Simulation summary

Crystal  Space group  System  Method  Remark  Result
(0001) LaF3 surface  -  reaction La(TMEDA)* + 3 F* → La vacancy + LaF3(TMEDA)(g) (TMEDA = tetramethylethylenediamine) at a top La atom (originally bonded to 9 F), 1.33 nm² surface cell  HSE06-D3(BJ)//r2SCAN+rVV10  not checked against measurements  desorption energy of the etch product 5.52 eV
amorphous In-Ga-Zn oxide (In:Ga:Zn = 2:2:1)  -  In atom (neighbours O at 2.07, 2.08, 2.19, 2.29, 2.31 and 2.34 Å; nearest metal Ga at 3.20 Å), defect-free, quenched sample 1  DFT (r2SCAN)  not checked against measurements; a learned potential made the glass  initial-state In 1s binding-energy shift (relative to its element's mean in the defect-free film) 0.14 eV
third transition state in the aqueous cleavage of the Ge-O bond of GeCl2(OH)-OGeH3 (a cluster model of GeO2) by F⁻  -  3 further explicit waters, etchant at 1 mol/L, associative path; at this point: 3 H transfers  B3LYP-D4/C-PCM  -  Ge-O distance (bond to the leaving group) 1.863 Å; magnitude of the imaginary frequency 652 cm-1
the reaction AlH(CH3)2Cl* → AlH(CH3)Cl* + CH3* on Al/Ni-terminated NiAl(110)  -  -  harmonic transition-state theory on RPBE//rev-vdW-DF2  an earlier saddle may be higher  log10 of the forward rate constant in s⁻¹ (200 °C) 3.9; log10 of the forward rate constant in s⁻¹ (300 °C) 5.2; log10 of the forward rate constant in s⁻¹ (400 °C) 6.1; log10 of the backward rate constant in s⁻¹ (300 °C, per site at unit coverages) 4.0
short-circuited SrRuO3/BaTiO3/SrRuO3 (001) capacitor with a tetragonal P4mm film and SrO-terminated electrodes  -  17 cation planes thick, ending in TiO2, cubic perovskite SrRuO3 strained to fit the film, abrupt single-domain model, with Hf in place of all the outermost cations at its top interface, polarized away from the top interface  r2SCAN+rVV10  not checked against measurements  out-of-plane polarization in the film's middle as a share of the bulk's 72 %
hydroxylated α-cristobalite SiO2(101) (single silanols, 4.9 OH/nm²)  -  C atom (bonded to 2 H, C and Al; C-C 1.54 Å, C-Al 1.98 Å) of intact adsorbed Al(iBu)3, areal coverage of 0.61 per square nanometer  HSE06 ΔSCF on r2SCAN+rVV10 geometries  not checked against measurements  core-level C 1s binding-energy shift (relative to C bonded to 2 H, C and Al in gaseous Al(iBu)3) -0.94 eV
Pt atom at an interstitial site inside a suspended 2H-WSe2 monolayer  -  -  rev-vdW-DF2  -  most stable charge with Fermi level in mid gap 0.00 e
gas-phase reaction GaH2(NHtBu) → GaH2(NH2) + Me2C=CH2  -  -  CCSD(T)//PBE0-D3(BJ)  not checked against measurements  activation enthalpy at 298 K (one step) 310.7 kJ/mol
amorphous MoO3 with 4.1 OH per nm² (a model of molybdenum's native oxide)  -  reaction O-H* + butanal → O-(butanal·H)*, 1.46 nm² cell, gas at 10 Pa  transition-state theory on rev-vdW-DF2//r2SCAN+rVV10  this method missed its lab check on sticking probabilities; an upper limit; from a constrained structure, not a true saddle; one patch of a glass that a learned potential made; the product can fall back, so it assumes a further step that takes 1 s; with estimated vibrations  log10 of the net rate per site in s⁻¹, ignoring competing reactions (150 °C) -3.7; log10 of the net rate per site in s⁻¹, ignoring competing reactions (250 °C) -5.8; log10 of the net rate per site in s⁻¹, ignoring competing reactions (350 °C) -7.2; log10 of the net rate per site in s⁻¹, ignoring competing reactions (450 °C) -8.2
a-InGaZnO4  -  Zn atom (neighbours O at 1.92, 1.96 and 1.99 Å; H at 2.11 Å; nearest metal In at 2.79 Å; 2.11 Å from the defect) at an O vacancy holding one H (charge 0; as H on metal; the missing O was bonded to 1 In and 3 Zn; nearest metals In at 1.6 Å, Zn at 2.2 Å, Zn at 2.3 Å, Zn at 3.0 Å and In at 3.2 Å)  DFT (r2SCAN)  a learned potential made the glass; it may ionize in a larger cell; this form is never the stable one in HSE06  net s spin on the atom (in its PAW sphere) 0.029 electrons; net p spin on the atom (in its PAW sphere) 0.030 electrons; net d spin on the atom (in its PAW sphere) 0.013 electrons
PtCl2(CO)2 + CH3CH(CH3)OH → Pt(CH3CH(CH3)O)Cl(CO)2 + HCl (protonolysis, gas phase)  -  -  r2SCAN-D4//ωB97X-D3(BJ)  the same calculation in ωB97M-V missed its lab check on activation energies  transition-state enthalpy at 298 K (relative to the separated reactants, singlet path, step 1 of 2) 90.3 kJ/mol
a-Si3N4 with an areal density of 4.3 per nm² for NH2 and 4.3 per nm² for NH  -  reaction [C4H10N]H* + Ru(EtCp)2 → [C4H10N]Ru(EtCp)* + EtCpH (Ru(EtCp)2 = bis(ethylcyclopentadienyl)ruthenium) at a full inhibitor layer of butylamine (bound by BuNH2 → C4H11N*; 1.7 per nm²), less one molecule per cell,, 1.16 nm² supercell  HSE06-D3(BJ)//r2SCAN+rVV10  not checked against measurements; from a constrained structure, not a true saddle; its edge-sharing tetrahedra may be unusually reactive; one patch of a glass that a learned potential made; the slab has a lower form  transition-state energy (relative to the separated reactants) 3.95 eV; activation barrier (from the adsorbed state) 5.08 eV
gas-phase dissociative electron attachment e⁻ + SiH(OMe)2 → SiH(OMe) + OCH3⁻  -  -  r2SCAN-D4//ωB97X-D3(BJ)  not checked against measurements  thermochemical threshold energy at 0 K 2.02 eV
a-SiO2 between two TiN(001) contacts (1.7 extra O/nm²)  -  N atom (bonded to 5 Ti at 2.10 to 2.20 Å; in the electrode's outer plane) in a stack  r2SCAN ΔSCF  atoms' shifts narrowly missed their lab check; one small model of the interface  core-level N 1s binding energy (from the Fermi level, calibrated to one measured line) 396.60 eV; core-level N 1s binding-energy shift (relative to the mean line inside the electrode) -0.62 eV
amorphous 5:1:6 indium-gallium-zinc oxide  -  In atom (neighbours O at 2.09, 2.10, 2.12, 2.15 and 2.28 Å; nearest metal Zn at 3.01 Å; 4.16 Å from the defect) at interstitial H (charge 0; as H on metal; nearest metals Zn at 1.8 Å, Zn at 1.9 Å, In at 2.1 Å, Zn at 2.1 Å and In at 3.2 Å)  LAK on r2SCAN geometries  a learned potential made the glass; the structure isn't a minimum in HSE06; this form is never the stable one in HSE06  net s spin on the atom (in its PAW sphere) -0.002 electrons; net p spin on the atom (in its PAW sphere) 0.002 electrons; net d spin on the atom (in its PAW sphere) 0.003 electrons
Mg/Si co-substituted wurtzite AlN with cation-site fractions of 16.7% Mg and 16.7% Si  -  (0001) thin film under +2% biaxial strain, one quasirandom Al32Mg8Si8N48 supercell, monodomain state  r2SCAN+rVV10  this method missed its lab check  piezoelectric constant d33,f of a clamped film (along its normal) 6.33 pm/V
dissociation of adsorbed CHCC into adsorbed CH and C2 on Si-terminated C49 TiSi2(021) (lattice parameters a < c < b)  -  -  RPBE//rev-vdW-DF2  not checked against measurements  reaction energy (each species adsorbed separately) 0.09 eV
amorphous In-Ga-Zn oxide (In:Ga:Zn = 3:1:1)  -  In atom (bonded to 5 O; 2.56 Å from the defect) at interstitial H (charge -1; as H on metal; nearest metals Zn at 1.6 Å, Zn at 1.7 Å, In at 2.6 Å, In at 2.7 Å and In at 3.5 Å)  HSE06 on r2SCAN geometries  such values missed their lab check, which had only other elements; a learned potential made the glass; usually not the lowest form at this charge; includes a lasting rearrangement of the glass  quadrupole coupling C_Q of ¹¹⁵In -334 MHz
Hf3Al3C5  P6_3/mmc  r2SCAN lattice parameters and atomic positions  r2SCAN with spin–orbit coupling + Boltzmann transport with a constant mean free path  the same calculation in r2SCAN missed its lab check; so anisotropic that a polycrystal's value can lie far from the mean; numerically unsure, as it hardly conducts in one direction  ordinary weak-field Hall coefficient at 295 K (negative if electron-like) (field along a) -4.47 ×10⁻¹⁰ m³/C; ordinary weak-field Hall coefficient at 295 K (negative if electron-like) (field along c) -6.28 ×10⁻¹⁰ m³/C; ordinary weak-field Hall coefficient at 295 K (negative if electron-like) (averaged over directions) -5.07 ×10⁻¹⁰ m³/C
ZrBr  R-3m  -  optB88-vdW//rev-vdW-DF2  not checked against measurements  formation energy (from solid Zr and Br₂ gas) -1.24 eV per atom
SrTiO3 (perovskite, 4 f.u. cell, 1 Ta in place of Ti, 1 N in place of O)  -  lowest-energy configuration found, zero stress, space group P4, pseudocubic axes with a ≤ b ≤ c  DFT (LDA)  the same calculation in PBEsol on the r2SCAN+rVV10 structure missed its lab check  optical permittivity along a 6.24; optical permittivity along b 6.24; optical permittivity along c 6.99
vapor-phase conversion of HfCl4 and Zn(C2H5)2 into Hf(C2H5)Cl3 and Zn(C2H5)Cl by exchange of ligands  -  -  ωB97X-D3(BJ)  -  reaction entropy at 298 K and 1 bar 17.5 J/(mol K); zero-point contribution to the reaction enthalpy -1.3 kJ/mol
polar orthorhombic HfO2 (space group 29) with cation-site Be at 3.12% and compensating O vacancies on 1.56% of the O sublattice  -  ε_biax = +2%, (001) film, one Hf31BeO63 SQS, monodomain, axes: 1 long, 3 along P (P = 0 in fluorite)  DFT (r2SCAN)  not checked against measurements  piezoelectric constant e33 -2.39 C/m²; piezoelectric constant e31 -3.46 C/m²; piezoelectric constant e32 -1.99 C/m²; piezoelectric constant e15 -0.58 C/m²; piezoelectric constant e24 0.28 C/m²
a-Ga2O3  -  O atom (bonded to 3 Ga; 2.12 Å from the defect) at interstitial H (charge -1; as a hydroxyl; nearest metals Ga at 2.3 Å, Ga at 2.5 Å, Ga at 2.6 Å, Ga at 2.9 Å and Ga at 3.2 Å)  DFT (r2SCAN)  not checked against measurements; a learned potential made the glass; metals trap two of the electrons, and in HSE06 such forms are almost never as stable as charge +1; includes a lasting rearrangement of the glass; without the cell's charged background, about 0.2 eV higher per unit of positive charge; with the core hole its sign may differ  initial-state O 1s binding-energy shift (relative to its element's mean in the defect-free film) 0.23 eV; initial-state O 1s binding-energy shift (relative to the same atom without the defect) -0.20 eV